Simulation summary

Task: estimate the r2SCAN result for orthorhombic CaMnO$_{3}$ [Pnma, #62] (AFM, alternating (001) planes).
Answer: density ρ 4.606 g/cm3 and mean NN distance 1.980 angstrom

Q: What does PBE+D3(BJ) give for orthorhombic InAlAsBi [Pmm2, #25]?
A: The lowest q = 0 optical phonon frequency ν$_{opt}$ (minus sign if imaginary) is 45.81 cm-1.

Q: What does PBE give for tetragonal BaZrO$_{2}$Cl$_{2}$ [P4mm, #99] (at p = 16 GPa) (remark: doubtful)?
A: The harmonic average of the effective mass of holes over crystal directions is 1.486 m₀.

Task: estimate the SevenNet-l3i5 (machine-learned potential) result for trigonal Ba$_{3}$ZrSn$_{2}$O$_{9}$ [P-3m1, #164].
Answer: lowest q = 0 optical phonon frequency ν$_{opt}$ (minus sign if imaginary) 91.56 cm-1

Task: estimate the PBE+D3(BJ) result for monoclinic W$_{3}$MoSe$_{6}$Te$_{2}$ [Pm, #6] (-2.4% isotropic strain within the (001) plane).
Answer: harmonic average of the effective mass of holes over crystal directions 0.617 m₀, strain energy 16.68 meV per atom and mean in-plane normal stress in the tension-positive convention -5.442 GPa

Q: What does PET-OMat-S (machine-learned potential) give for Na2MoCl3Br3 [R3m]?
A: The lowest q = 0 optical phonon frequency ν$_{opt}$ (minus sign if imaginary) is -52.73 cm-1.

Task: estimate the r2SCAN result for orthorhombic In$_{3}$P$_{2}$Sb [C222, #21] (remark: doubtful: it includes the strain energy of another functional's geometry).
Answer: E$_{form}$ -0.28 eV per atom

Q: What does PBE give for monoclinic In$_{2}$GaAl$_{3}$As$_{6}$ [Cm, #8] (+1% isotropic strain within the (010) plane)?
A: The maximum distance from Ga to its first-shell neighbors is 2.539 angstrom and the ε$_{⊥}$ (normal to the (010) plane) is -0.564 %.

Task: estimate the PBE+D3(BJ) result for monoclinic AuGaCl$_{4}$ [C2/m, #12].
Answer: atomic volume 23.4 Å3/atom

Task: estimate the r2SCAN result for tetragonal MnSi$_{2}$ [I4/mmm, #139].
Answer: E$_{form}$ -0.19 eV per atom

Q: What does PBE give for monoclinic Cs$_{2}$ClBr [C2/m, #12] (-0.8% isotropic strain within the (001) plane)?
A: The lattice parameter a is 16.82 angstrom, the b is 5.071 angstrom, the lattice parameter c is 8.939 angstrom, the density ρ is 3.375 g/cm3, the mean NN distance is 3.574 angstrom and the minimum first-shell distance around Br is 3.632 angstrom.

Q: What does GFN1-xTB (tight binding) give for wurtzite GaAs?
A: The G$_{H}$ is 28.62 GPa, the Young's modulus (Voigt–Reuss–Hill average) is 72.96 GPa, the elastic constant C$_{11}$ is 96.65 GPa, the elastic constant C$_{12}$ is 36.66 GPa, the elastic constant C$_{13}$ is 25.77 GPa and the elastic constant C$_{33}$ is 116.2 GPa.
In the lab, GaAs (F-43m) shows a Young's modulus of 119 GPa (single crystal). In the lab, GaAs (phase not stated) shows a shear modulus of 46.6 GPa (isotropic average).